Q: What does r2SCAN with semicore states give for a Zn atom (bonded to 4 O at 1.92 to 1.98 Å) in amorphous Ga-Zn oxide (Ga:Zn = 1:1) (defect-free, quenched sample 8) (remark: such values missed their lab check; a learned potential made the glass)?
A: The quadrupole coupling C_Q of ⁶⁷Zn is 14.2 MHz.

Task: estimate the r2SCAN result for a Zn atom (neighbours O at 1.93, 1.96 and 1.96 Å; H at 1.84 Å; nearest metal In at 3.09 Å; 1.84 Å from the defect) at an O vacancy holding one H (charge +1; as H on metal; the missing O was bonded to 1 In and 3 Zn; nearest metals In at 1.8 Å, Zn at 2.1 Å, Zn at 2.2 Å, Zn at 2.2 Å and In at 3.3 Å) in a-InZnO (In:Zn = 1:3) (remark: such values missed their lab check; a learned potential made the glass).
Answer: quadrupole coupling C_Q of ⁶⁷Zn 25.3 MHz and field-gradient asymmetry η 0.34

Task: estimate the LAK on r2SCAN geometries result for a Zn atom (bonded to 5 O; 2.81 Å from the defect) at interstitial H (charge -1; as a hydroxyl; nearest metals Ga at 2.3 Å, Ga at 2.3 Å, Zn at 2.8 Å, Zn at 3.0 Å and In at 3.0 Å) in amorphous phase of In-Ga-Zn-O with 1:2:1 cation stoichiometry (remark: such values missed their lab check; a learned potential made the glass; metals trap two of the electrons, and in HSE06 such forms are almost never as stable as charge +1; includes a lasting rearrangement of the glass).
Answer: quadrupole coupling C_Q of ⁶⁷Zn 23.9 MHz

Task: estimate the LAK on r2SCAN geometries result for a Zn atom (bonded to 4 O at 1.94 to 1.95 Å) in amorphous In-Ga-Zn oxide (In:Ga:Zn = 1:3:6) (defect-free, quenched sample 6) (remark: such values missed their lab check; a learned potential made the glass).
Answer: quadrupole coupling C_Q of ⁶⁷Zn 14.9 MHz

Q: What does LAK on r2SCAN geometries give for a Zn atom (bonded to 4 O at 1.86 to 2.15 Å) in a-GaZnO (Ga:Zn = 1:2) (sample 5, generated by quenching, no defect introduced) (remark: such values missed their lab check; a learned potential made the glass)?
A: The quadrupole coupling C_Q of ⁶⁷Zn is -36.0 MHz.

Q: What does HSE06 on r2SCAN geometries give for a Zn atom (bonded to 4 O; 2.68 Å from the defect) at an O vacancy with one H 2.1 Å away (charge -1; as H on metal; the missing O was bonded to 2 In and 2 Zn; the metals nearest to the vacant site are In at 1.4 Å, Zn at 2.2 Å, Zn at 2.6 Å, Zn at 2.7 Å and In at 2.7 Å) in amorphous phase of In-Ga-Zn-O with 5:1:6 cation stoichiometry (remark: such values missed their lab check; a learned potential made the glass; the structure isn't a minimum in HSE06; it may ionize in a larger cell; metals trap two of the electrons, and in HSE06 such forms are almost never as stable as charge +1; the sign means little, as η is near 1)?
A: The quadrupole coupling C_Q of ⁶⁷Zn is 13.1 MHz.

Task: estimate the LAK on r2SCAN geometries result for a Zn atom (with a share of the trapped electrons; neighbours O at 1.92, 1.99 and 2.04 Å; nearest metal Zn at 2.47 Å; 1.81 Å from the defect) at an O vacancy with one H 2.7 Å away (charge -1; as H on metal; the missing O was bonded to 1 In and 2 Zn; the metals nearest to the vacant site are Zn at 1.2 Å, Zn at 1.8 Å, In at 2.3 Å, Ga at 2.9 Å and Ga at 2.9 Å) in InGaZnO4 in the amorphous phase (remark: such values missed their lab check; a learned potential made the glass; metals trap two of the electrons, and in HSE06 such forms are almost never as stable as charge +1).
Answer: quadrupole coupling C_Q of ⁶⁷Zn -14.8 MHz and field-gradient asymmetry η 0.47

Task: estimate the LAK on r2SCAN geometries result for a Zn atom (neighbours O at 1.94, 1.95 and 2.02 Å; H at 1.77 Å; nearest metal Zn at 2.70 Å; 1.77 Å from the defect) at an O vacancy holding one H (charge +1; as H on metal; the missing O was bonded to 4 Zn; nearest metals Zn at 1.9 Å, Zn at 1.9 Å, Zn at 2.1 Å, Zn at 2.6 Å and Zn at 3.2 Å) in a-InZnO (In:Zn = 1:5) (remark: such values missed their lab check; a learned potential made the glass).
Answer: quadrupole coupling C_Q of ⁶⁷Zn 20.3 MHz and field-gradient asymmetry η 0.05

Q: What does r2SCAN with semicore states give for a Zn atom (bonded to 4 O at 1.85 to 2.03 Å) in amorphous phase of In-Ga-Zn-O with 4:1:1 cation stoichiometry (sample 7, generated by quenching, no defect introduced) (remark: such values missed their lab check; a learned potential made the glass)?
A: The quadrupole coupling C_Q of ⁶⁷Zn is -27.8 MHz.

Task: estimate the LAK on r2SCAN geometries result for a Zn atom (bonded to 4 O; 2.13 Å from the defect) at an O vacancy (charge +2; the missing O was bonded to 5 Zn; nearest metals Zn at 2.0 Å, Zn at 2.1 Å, Zn at 2.1 Å, Zn at 2.5 Å and Zn at 2.5 Å) in a-InZnO (In:Zn = 1:2) (remark: such values missed their lab check; a learned potential made the glass; includes a lasting rearrangement of the glass).
Answer: quadrupole coupling C_Q of ⁶⁷Zn 29.5 MHz

Task: estimate the LAK on r2SCAN geometries result for a Zn atom (bonded to 5 O at 1.95 to 2.14 Å) in amorphous phase of In-Ga-Zn-O with 2:1:3 cation stoichiometry (sample 6, generated by quenching, no defect introduced) (remark: such values missed their lab check; a learned potential made the glass).
Answer: quadrupole coupling C_Q of ⁶⁷Zn 10.0 MHz

Q: What does HSE06 on r2SCAN geometries give for a Zn atom (bonded to 4 O; 2.42 Å from the defect) at interstitial H (charge -1; as a hydroxyl; nearest metals Zn at 2.4 Å, Ga at 2.4 Å, Zn at 2.5 Å, Zn at 2.7 Å and Zn at 2.7 Å) in amorphous Ga-Zn oxide (Ga:Zn = 1:5) (remark: such values missed their lab check; a learned potential made the glass; metals trap two of the electrons, and in HSE06 such forms are almost never as stable as charge +1; includes a lasting rearrangement of the glass)?
A: The quadrupole coupling C_Q of ⁶⁷Zn is 11.8 MHz.

Task: estimate the r2SCAN result for a Zn atom (bonded to 4 O; 2.69 Å from the defect) at an O vacancy (charge +2; the missing O was bonded to 1 In, 1 Ga and 1 Zn; nearest metals In at 2.2 Å, Ga at 2.5 Å, Zn at 2.7 Å, Zn at 2.7 Å and In at 3.5 Å) in amorphous phase of In-Ga-Zn-O with 3:2:1 cation stoichiometry (remark: such values missed their lab check; a learned potential made the glass).
Answer: quadrupole coupling C_Q of ⁶⁷Zn -17.7 MHz and field-gradient asymmetry η 0.48

Task: estimate the r2SCAN result for a Zn atom (bonded to 4 O; 3.55 Å from the defect) at an O vacancy (charge +2; the missing O was bonded to 1 In and 3 Zn; nearest metals Zn at 1.8 Å, Zn at 2.0 Å, Zn at 2.2 Å, In at 2.4 Å and Ga at 3.5 Å) in amorphous phase of In-Ga-Zn-O with 1:1:4 cation stoichiometry (remark: such values missed their lab check; a learned potential made the glass).
Answer: quadrupole coupling C_Q of ⁶⁷Zn 17.1 MHz and field-gradient asymmetry η 0.76

Task: estimate the r2SCAN result for a Zn atom (bonded to 4 O; 3.79 Å from the defect) at interstitial H (charge -1; as H on metal; nearest metals Zn at 1.6 Å, Ga at 1.9 Å, Ga at 2.7 Å, Zn at 2.7 Å and Zn at 3.6 Å) in amorphous phase of In-Ga-Zn-O with 1:3:2 cation stoichiometry (remark: such values missed their lab check; a learned potential made the glass; usually not the lowest form at this charge).
Answer: quadrupole coupling C_Q of ⁶⁷Zn 7.0 MHz and field-gradient asymmetry η 0.71

Task: estimate the HSE06 on r2SCAN geometries result for a Zn atom (bonded to 4 O; 3.67 Å from the defect) at an O vacancy with one H 2.2 Å away (charge -1; as H on metal; the missing O was bonded to 1 In and 3 Zn; the metals nearest to the vacant site are Zn at 1.5 Å, In at 1.9 Å, Zn at 2.4 Å, Zn at 2.5 Å and Zn at 3.7 Å) in amorphous In-Ga-Zn oxide (In:Ga:Zn = 2:1:2) (remark: such values missed their lab check; a learned potential made the glass; metals trap two of the electrons, and in HSE06 such forms are almost never as stable as charge +1).
Answer: quadrupole coupling C_Q of ⁶⁷Zn -23.2 MHz

Task: estimate the HSE06 on r2SCAN geometries result for a Zn atom (bonded to 5 O; 3.71 Å from the defect) at an O vacancy holding two H (charge 0; as two H on metals; the missing O was bonded to 3 In; nearest metals In at 2.0 Å, In at 2.1 Å, In at 2.2 Å, In at 3.3 Å and Zn at 3.3 Å) in amorphous In-Zn oxide (In:Zn = 5:1) (remark: such values missed their lab check; a learned potential made the glass).
Answer: quadrupole coupling C_Q of ⁶⁷Zn -23.4 MHz

Q: What does r2SCAN give for a Zn atom (bonded to 4 O; 3.94 Å from the defect) at an O vacancy with one H 3.8 Å away (charge -1; as H on metal; the missing O was bonded to 3 In and 1 Zn; the metals nearest to the vacant site are Zn at 1.8 Å, In at 1.8 Å, In at 2.2 Å, Zn at 2.9 Å and In at 3.2 Å) in amorphous In-Zn oxide (In:Zn = 2:1) (remark: such values missed their lab check; a learned potential made the glass; it may ionize in a larger cell; metals trap two of the electrons, and in HSE06 such forms are almost never as stable as charge +1)?
A: The quadrupole coupling C_Q of ⁶⁷Zn is -15.3 MHz and the field-gradient asymmetry η is 0.55.